HfWSi [Pnma], point defect Ni_W, site fraction 1/8
functional: HSE
mean density of states in a window of roughly ±0.4 eV centred on E_F: 0.299 states/eV per atom

HfTa5W6 [C2/m], neutral O interstitial, 24-atom cell
functional: mBEEF
mean density of states in a window of roughly ±0.4 eV centred on E_F: 0.678 states/eV per atom

Ti₄N [Pm3̄m]
functional: r²SCAN
mean density of states in a window of roughly ±0.4 eV centred on E_F: 0.947 states/eV per atom

HfTiAsP [P3̄m1], point defect Sb_As, site fraction 1/8
functional: HSE
mean density of states in a window of roughly ±0.4 eV centred on E_F: 0.247 states/eV per atom

Hf₅Ti₂C₇ [P1̄], point defect Zr_Hf (site 3 of 3), site fraction 1/10
functional: BLYP
mean density of states in a window of roughly ±0.4 eV centred on E_F: 0.154 states/eV per atom

Sc5Si3 [P63/mcm], Bi substituting for Sc (8-fold site), 10% Bi
functional: DFT-LDA
mean density of states in a window of roughly ±0.4 eV centred on E_F: 0.752 states/eV per atom

Mn₂Fe₂PdNi₅ [Pmmm]
functional: DFT-LDA
mean density of states in a window of roughly ±0.4 eV centred on E_F: 1.303 states/eV per atom
spin polarization ratio near the Fermi energy: 10.68 %
largest on-site spin moment: 2.493 μ_B

Ru5Ir3AgCu [P3m1]
functional: DFT-LDA
mean density of states in a window of roughly ±0.4 eV centred on E_F: 1.020 states/eV per atom
spin polarization ratio near the Fermi energy: 0.15 %
largest on-site spin moment: 0.273 μ_B

NpP [Pm3̄m]
functional: r²SCAN
mean density of states in a window of roughly ±0.4 eV centred on E_F: 1.026 states/eV per atom
spin polarization ratio near the Fermi energy: 87.31 %
largest on-site spin moment: 3.656 μ_B
experimental value: NpP (NaCl type, Fm-3m): ordered moment = 2.3 μB (for Np, larger of two moments in 3+3- structure)

Ba₂Pb₂TaNb₃O₁₂ [I4mm]
functional: GGA-PBEsol
mean density of states in a window of roughly ±0.4 eV centred on E_F: 0.303 states/eV per atom
mixing energy relative to BaPbTa₂O₆ and BaPbNb₂O₆ in the P4/mmm structure: -3.834 meV per atom

YCoAl₅ [P4/mmm], neutral point defect Al_Co, calculated in a cell of 28 atoms
functional: r²SCAN
mean density of states in a window of roughly ±0.4 eV centred on E_F: 0.309 states/eV per atom

Ba₃ZrRu₂O₉ [P6₃/mmc], neutral point defect Va_Ba (site 2 of 2), calculated in a cell of 30 atoms
functional: DFT-LDA
mean density of states in a window of roughly ±0.4 eV centred on E_F: 0.512 states/eV per atom

FeAl₃Si₂ [Pbcn], point defect Zn_Al (10-fold site), site fraction 1/12
functional: r2SCAN+rVV10
mean density of states in a window of roughly ±0.4 eV centred on E_F: 0.255 states/eV per atom

Hf2TaSSe5, neutral Hf vacancy (next to 2 S and 4 Se) in a sheet, 27-atom cell
functional: r2SCAN+D3(BJ)+SOC
remark: doubtful
mean density of states in a window of roughly ±0.4 eV centred on E_F: 0.245 states/eV per atom

La₂Au₄Al₃Si [P4̄m2], point defect Pd_Au (site 1 of 3), site fraction 1/16
functional: r²SCAN
mean density of states in a window of roughly ±0.4 eV centred on E_F: 0.471 states/eV per atom

YB₆ [Pm3̄m], point defect Ti_Y, site fraction 1/8
functional: r²SCAN
mean density of states in a window of roughly ±0.4 eV centred on E_F: 0.134 states/eV per atom